DFT results

1. Ce-doped MgZnO$_{2}$ (Pmc2₁) with 3.12% of the Mg sites replaced by Ce (6.6×10²⁰ cm⁻³), ordered alloy supercell, periodic charge-neutral doping, pristine r2SCAN lattice constants: DFT (r2SCAN) (remark: not checked against measurements) average linear lattice strain if the cell were allowed to relax 0.407 %, strain along the a lattice vector with the cell unconstrained 0.564 %, lattice strain along b if the cell were freed 0.345 %, relative c-axis expansion expected on cell optimization 0.311 %, doping-induced linear strain coefficient β (ε = βN) 6.15 Å³, theoretical bandgap shift caused solely by the dopants' lattice strain -0.034 eV
2. InGaZnO$_{4}$ (space group R3m) doped with 1.4×10²¹ cm⁻³ As on 11.1% of the In sites, Ga and Zn in different layers, q = 0 dopant with periodic images, r2SCAN lattice of the undoped host, site point group m: DFT (r2SCAN) (remark: not checked against measurements; another form is close in energy, and other methods may prefer it) average linear lattice strain if the cell were allowed to relax 0.062 %, relative c-axis expansion expected on cell optimization 0.073 %, fractional change in lattice spacing normal to c if the supercell were relaxed 0.056 %, doping-induced linear strain coefficient β (ε = βN) 0.45 Å³, theoretical bandgap shift caused solely by the dopants' lattice strain -0.007 eV
3. Zn-substituted GaAlAs$_{2}$ (P-4m2, 3.12% of Al atoms replaced, dopant density 3.4×10²⁰ cm⁻³), ordered alloy supercell, periodic charge-neutral doping, pristine r2SCAN lattice constants: DFT (r2SCAN) (remark: not checked against measurements) average linear lattice strain if the cell were allowed to relax -0.011 %, relative c-axis expansion expected on cell optimization 0.013 %, fractional change in lattice spacing normal to c if the supercell were relaxed -0.023 %, doping-induced linear strain coefficient β (ε = βN) -0.32 Å³, theoretical bandgap shift caused solely by the dopants' lattice strain 0.000 eV
4. hexagonal GaN (P63mc) with Ca substituting for 2.78% of the Ga atoms (1.2×10²¹ cm⁻³), regularly spaced neutral dopants, constrained to the pristine r2SCAN cell: DFT (r2SCAN) (remark: not checked against measurements) average linear lattice strain if the cell were allowed to relax 0.441 %, relative c-axis expansion expected on cell optimization 0.357 %, fractional change in lattice spacing normal to c if the supercell were relaxed 0.482 %, doping-induced linear strain coefficient β (ε = βN) 3.61 Å³, theoretical bandgap shift caused solely by the dopants' lattice strain -0.085 eV
5. F-43m GaSb host with aluminum incorporated at 3.12% of the gallium lattice positions (5.5×10²⁰ cm⁻³), periodically repeated neutral impurities, r2SCAN+rVV10 lattice of the pure host: DFT (r2SCAN) average linear lattice strain if the cell were allowed to relax 0.027 %, doping-induced linear strain coefficient β (ε = βN) 0.49 Å³
6. F-43m AlP host with zinc incorporated at 1.56% of the aluminum lattice positions (3.8×10²⁰ cm⁻³), regularly spaced neutral dopants, constrained to the pristine r2SCAN cell: DFT (r2SCAN) (remark: not checked against measurements) average linear lattice strain if the cell were allowed to relax -0.007 %, doping-induced linear strain coefficient β (ε = βN) -0.18 Å³, theoretical bandgap shift caused solely by the dopants' lattice strain 0.000 eV
7. Sn-substituted InAlP$_{2}$ (P-4m2, 6.25% of Al atoms replaced, dopant density 6.8×10²⁰ cm⁻³), ordered alloy supercell, periodic charge-neutral doping, pristine r2SCAN lattice constants: DFT (r2SCAN) (remark: not checked against measurements) average linear lattice strain if the cell were allowed to relax 0.362 %, relative c-axis expansion expected on cell optimization 0.243 %, fractional change in lattice spacing normal to c if the supercell were relaxed 0.422 %, doping-induced linear strain coefficient β (ε = βN) 5.33 Å³, theoretical bandgap shift caused solely by the dopants' lattice strain 0.025 eV
8. Zn$_{2}$SnO$_{4}$ (P$_{4122}$) with 12.5% of the Sn sites occupied by Ti (1.5×10²¹ cm⁻³), regularly spaced neutral dopants, constrained to the pristine r2SCAN cell: DFT (r2SCAN) (remark: not checked against measurements) average linear lattice strain if the cell were allowed to relax -0.268 %, relative c-axis expansion expected on cell optimization -0.311 %, fractional change in lattice spacing normal to c if the supercell were relaxed -0.246 %, doping-induced linear strain coefficient β (ε = βN) -1.74 Å³, theoretical bandgap shift caused solely by the dopants' lattice strain 0.035 eV
9. MgZnO$_{2}$:Sb (space group Pmc2₁) with Sb substituting 12.5% of Mg, [Sb_Mg] = 2.6×10²¹ cm⁻³, ordered alloy, periodic array of neutral dopants, at the undoped r2SCAN lattice, site symmetry m: DFT (r2SCAN) (remark: not checked against measurements; the host is distorted throughout the cell; another form is close in energy, and other methods may prefer it) average linear lattice strain if the cell were allowed to relax 0.847 %, strain along the a lattice vector with the cell unconstrained 0.240 %, lattice strain along b if the cell were freed 0.018 %, relative c-axis expansion expected on cell optimization 2.285 %, doping-induced linear strain coefficient β (ε = βN) 3.20 Å³, theoretical bandgap shift caused solely by the dopants' lattice strain -0.105 eV
10. F-43m AlAs host with tellurium incorporated at 3.12% of the arsenic lattice positions (6.8×10²⁰ cm⁻³), regularly spaced neutral dopants, constrained to the pristine r2SCAN cell: DFT (r2SCAN) (remark: not checked against measurements) average linear lattice strain if the cell were allowed to relax 0.201 %, doping-induced linear strain coefficient β (ε = βN) 2.95 Å³, theoretical bandgap shift caused solely by the dopants' lattice strain 0.009 eV
11. bulk GaP (F-43m) in which Si substitutes for 6.25% of the Ga (N_Si = 1.5×10²¹ cm⁻³), regularly spaced neutral dopants, constrained to the pristine r2SCAN cell: DFT (r2SCAN) (remark: not checked against measurements; rough, as the carriers share unlike valleys) average linear lattice strain if the cell were allowed to relax -0.241 %, doping-induced linear strain coefficient β (ε = βN) -1.56 Å³, theoretical bandgap shift caused solely by the dopants' lattice strain -0.012 eV
12. F-43m InSb host with bismuth incorporated at 3.12% of the antimony lattice positions (4.5×10²⁰ cm⁻³), periodically repeated neutral impurities, r2SCAN+rVV10 lattice of the pure host: DFT (r2SCAN) (remark: not checked against measurements) average linear lattice strain if the cell were allowed to relax 0.095 %, doping-induced linear strain coefficient β (ε = βN) 2.10 Å³, theoretical bandgap shift caused solely by the dopants' lattice strain -0.017 eV
13. F-43m ZnTe host with iodine incorporated at 3.12% of the tellurium lattice positions (5.6×10²⁰ cm⁻³), periodically repeated neutral impurities, r2SCAN+rVV10 lattice of the pure host: DFT (r2SCAN) (remark: not checked against measurements; rough, as the carriers share unlike valleys) average linear lattice strain if the cell were allowed to relax 0.333 %, doping-induced linear strain coefficient β (ε = βN) 5.99 Å³, theoretical bandgap shift caused solely by the dopants' lattice strain -0.051 eV
14. Zn2SnO4 (P4122) with Ti on 12.5% of the Zn sites (3.1×10²¹ cm⁻³), periodic array of neutral dopants, site beside 6 O, at the undoped r2SCAN lattice: DFT (r2SCAN) (remark: not checked against measurements) average linear lattice strain if the cell were allowed to relax 0.652 %, relative c-axis expansion expected on cell optimization 0.415 %, fractional change in lattice spacing normal to c if the supercell were relaxed 0.771 %, doping-induced linear strain coefficient β (ε = βN) 2.11 Å³, theoretical bandgap shift caused solely by the dopants' lattice strain -0.074 eV